HSE06 with r2SCAN's spin-orbit shift gives a vertical GaS/PtSeTe heterostructure of monolayers a calculated band gap E_g of PtSeTe of 1.13 eV and a calculated band gap E_g of GaS of 3.30 eV.
HSE06 with r2SCAN's spin-orbit shift gives a vertical CdPSe3/WSTe heterostructure of monolayers a calculated band gap E_g of WSTe of 1.65 eV and a calculated band gap E_g of CdPSe3 of 2.37 eV.
HSE06 with r2SCAN's spin-orbit shift predicts that a vertical PtSeS/WSeS heterostructure of monolayers has a calculated band gap E_g of WSeS of 1.90 eV and a calculated band gap E_g of PtSeS of 2.11 eV.
HSE06 with r2SCAN's spin-orbit shift predicts that a vertical MgAl2Se4/InSe heterostructure of monolayers has a calculated band gap E_g of InSe of 2.39 eV and a calculated band gap E_g of MgAl2Se4 of 2.10 eV.
HSE06 with r2SCAN's spin-orbit shift gives a vertical Ca(OH)2/WSe2 heterostructure of monolayers a calculated band gap E_g of WSe2 of 1.72 eV and a calculated band gap E_g of Ca(OH)2 of 5.13 eV.
HSE06 with r2SCAN's spin-orbit shift gives a vertical PbFI/PtSe2 heterostructure of monolayers a calculated band gap E_g of PtSe2 of 1.74 eV and a calculated band gap E_g of PbFI of 2.77 eV.
HSE06 with r2SCAN's spin-orbit shift predicts that GaGeTe on WSeTe has a calculated band gap E_g of WSeTe of 1.49 eV and a calculated band gap E_g of GaGeTe of 1.58 eV.
HSE06 with r2SCAN's spin-orbit shift gives a vertical MoSeS/PtSeTe heterostructure of monolayers a calculated band gap E_g of PtSeTe of 1.13 eV and a calculated band gap E_g of MoSeS of 1.94 eV.
HSE06 with r2SCAN's spin-orbit shift predicts that a vertical W0.5Mo0.5S2/MoTe2 heterostructure of monolayers has a calculated band gap E_g of MoTe2 of 1.37 eV and a calculated band gap E_g of W0.5Mo0.5S2 of 2.05 eV.
HSE06 with r2SCAN's spin-orbit shift predicts that a vertical BN/BiTeI heterostructure of monolayers has a calculated band gap E_g of BiTeI of 1.17 eV and a calculated band gap E_g of BN of 5.65 eV.
HSE06 with r2SCAN's spin-orbit shift gives PbI2 on SiH a calculated band gap E_g of SiH of 2.91 eV and a calculated band gap E_g of PbI2 of 2.54 eV.
HSE06 with r2SCAN's spin-orbit shift gives a vertical BN/In2Se3-oct heterostructure of monolayers a calculated band gap E_g of In2Se3-oct of 1.50 eV and a calculated band gap E_g of BN of 5.65 eV.
HSE06 with r2SCAN's spin-orbit shift predicts that a vertical PtSeS/GeSe heterostructure of monolayers has a calculated band gap E_g of GeSe of 1.82 eV and a calculated band gap E_g of PtSeS of 2.11 eV.
HSE06 with r2SCAN's spin-orbit shift predicts that a vertical ZrSe2/PtSSe heterostructure of monolayers has a calculated band gap E_g of PtSSe of 2.11 eV and a calculated band gap E_g of ZrSe2 of 1.08 eV.
HSE06 with r2SCAN's spin-orbit shift gives a vertical Mg(OH)2/MoSi2N4 heterostructure of monolayers a calculated band gap E_g of MoSi2N4 of 2.40 eV and a calculated band gap E_g of Mg(OH)2 of 4.69 eV.
HSE06 with r2SCAN's spin-orbit shift gives a vertical BN/GaS heterostructure of monolayers a calculated band gap E_g of GaS of 3.30 eV and a calculated band gap E_g of BN of 5.65 eV.
HSE06 with r2SCAN's spin-orbit shift predicts that a vertical W0.25Mo0.75S2/MoSTe heterostructure of monolayers has a calculated band gap E_g of MoSTe of 1.49 eV and a calculated band gap E_g of W0.25Mo0.75S2 of 2.06 eV.
HSE06 with r2SCAN's spin-orbit shift gives a vertical CaFI/HfSSe heterostructure of monolayers a calculated band gap E_g of HfSSe of 1.41 eV and a calculated band gap E_g of CaFI of 5.25 eV.
HSE06 with r2SCAN's spin-orbit shift gives a vertical MoS2/WSeTe heterostructure of monolayers a calculated band gap E_g of WSeTe of 1.49 eV and a calculated band gap E_g of MoS2 of 2.07 eV.
HSE06 with r2SCAN's spin-orbit shift predicts that a vertical HfNCl/ZrNI heterostructure of monolayers has a calculated band gap E_g of ZrNI of 1.17 eV and a calculated band gap E_g of HfNCl of 3.37 eV.
HSE06 with r2SCAN's spin-orbit shift predicts that a vertical PbI2/In2Se3-oct heterostructure of monolayers has a calculated band gap E_g of In2Se3-oct of 1.50 eV and a calculated band gap E_g of PbI2 of 2.54 eV.
HSE06 with r2SCAN's spin-orbit shift predicts that ZrNCl on HfNBr has a calculated band gap E_g of HfNBr of 2.97 eV and a calculated band gap E_g of ZrNCl of 2.88 eV.
HSE06 with r2SCAN's spin-orbit shift predicts that a vertical HfSe2/PtSSe heterostructure of monolayers has a calculated band gap E_g of PtSSe of 2.11 eV and a calculated band gap E_g of HfSe2 of 1.13 eV.
HSE06 with r2SCAN's spin-orbit shift predicts that PdS2 on MoSSe has a calculated band gap E_g of MoSSe of 1.94 eV and a calculated band gap E_g of PdS2 of 2.21 eV.
HSE06 with r2SCAN's spin-orbit shift predicts that a vertical MoSeTe/WSSe heterostructure of monolayers has a calculated band gap E_g of WSSe of 1.90 eV and a calculated band gap E_g of MoSeTe of 1.59 eV.
HSE06 with r2SCAN's spin-orbit shift predicts that a vertical WSTe/WSeS heterostructure of monolayers has a calculated band gap E_g of WSeS of 1.90 eV and a calculated band gap E_g of WSTe of 1.65 eV.
HSE06 with r2SCAN's spin-orbit shift gives a vertical LaOCl/GaGeTe heterostructure of monolayers a calculated band gap E_g of GaGeTe of 1.58 eV and a calculated band gap E_g of LaOCl of 5.90 eV.
HSE06 with r2SCAN's spin-orbit shift predicts that PtSeTe on WS2 has a calculated band gap E_g of WS2 of 2.04 eV and a calculated band gap E_g of PtSeTe of 1.13 eV.
HSE06 with r2SCAN's spin-orbit shift gives a vertical In2Se3-oct/antimonene heterostructure of monolayers (remark: unreliable, as it has next to no gap) a calculated band gap E_g of antimonene of 1.47 eV and a calculated band gap E_g of In2Se3-oct of 1.50 eV.
HSE06 with r2SCAN's spin-orbit shift gives GaS on WSeTe a calculated band gap E_g of WSeTe of 1.49 eV and a calculated band gap E_g of GaS of 3.30 eV.
HSE06 with r2SCAN's spin-orbit shift predicts that Mo0.25W0.75Te2 on HfNBr has a calculated band gap E_g of HfNBr of 2.97 eV and a calculated band gap E_g of Mo0.25W0.75Te2 of 1.22 eV.
HSE06 with r2SCAN's spin-orbit shift predicts that a vertical GaS/Bi2Se3 heterostructure of monolayers has a calculated band gap E_g of Bi2Se3 of 0.915 eV and a calculated band gap E_g of GaS of 3.30 eV.